Simulation summary

initially bare TiN(100), then modified (added O: 5.6 per nm²), recoil ejection of TiO2 from the surface, kick along the outward normal to the group TiO2 as a whole with ligands that it shared with its neighbours, which has 2 Ti-N and 2 O-Ti bonds to the surface and whose Ti lies 1.04 Å below the highest atom, 0.71 nm² cell at 0 K / r2SCAN meta-GGA / mean Bader charge on the bonded Ti neighbors before the kick: 2.03 e